Calculated properties

Task: estimate the HSE06 result for the point defect Al_Sn in Pt2Si2Sn [P63/mmc] (1 in every 8 substituted) (remark: doubtful: it includes the strain energy of another functional's geometry).
Answer: substitution energy E_sub -0.7 eV

Task: estimate the SevenNet-l3i5 (machine-learned potential) result for the point defect Ag_Nb in A15 AlNb3 [Pm-3n] (1 in every 24 substituted).
Answer: substitution energy E_sub 1.1 eV

Q: What does r2SCAN+D3(BJ)-ATM give for Sn substituting for Al in Cu2GaAlSe4 [I-42m] (1 in 5)?
A: The substitution energy E_sub is 2.2 eV.

Q: What does GAM give for the point defect Hf_Sr (next to 4 P and 3 Pt) in PPt3Sr4 [Pmm2] (1 in every 16 substituted) (remark: doubtful: it includes the strain energy of another functional's geometry)?
A: The substitution energy E_sub is 1.3 eV.

Q: What does r2SCAN give for Te substituting for P (site 2 of 4) in Ga3Al4P4As3 [R3m] (1 in 12)?
A: The substitution energy E_sub is 1.6 eV.

Q: What does PBEsol give for the point defect Pt_Al in B2 AlRu (1 in every 16 substituted)?
A: The substitution energy E_sub is 1.8 eV.

Task: estimate the r2SCAN result for Co substituting for Ge in Cr3Ge [Pm-3n] (1 in 8).
Answer: substitution energy E_sub 1.1 eV

Q: What does PBEsol give for the point defect N_S (4-fold site) in MnS4Sc2 [C2/m] (1 in every 16 substituted)?
A: The substitution energy E_sub is 1.6 eV.

Task: estimate the PBEsol result for the point defect Br_O (2-fold site) in MgO6V2 [C2/m] (1 in every 36 substituted) (remark: doubtful: this method may have relaxed the cell to another structure than the given one).
Answer: substitution energy E_sub 2.5 eV

Task: estimate the PBEsol result for Ru substituting for Mo in β-MoB2 [R-3m] (1 in 8).
Answer: substitution energy E_sub 1.2 eV

Task: estimate the PET-MAD-S 1.6 (machine-learned potential) result for As substituting for Ge in La2Rh3Ge [R-3m] (1 in 4).
Answer: substitution energy E_sub -0.1 eV

Task: estimate the r2SCAN result for Au substituting for Pt in LaIr3Pt2 [P6/mmm] (1 in 12).
Answer: substitution energy E_sub 0.6 eV